Calculated properties

Task: estimate the PBEsol ΔSCF on r²SCAN+rVV10 geometries result for a surface O atom (bonded to O and 3 La; 1.4 Å below the adsorbate-free surface's top heavy atom) beside reacted F2 (split into 2 × F (on La)) on bare hexagonal La2O3(0001) (coverage 0.83 per nm²) (remark: its lab check passed, but had no case like this; other products may be lower; a little less sure, as it converged slowly).
Answer: O 1s binding energy (referenced to the vacuum level of the adsorbate-free surface, calibrated to one measured line) 536.39 eV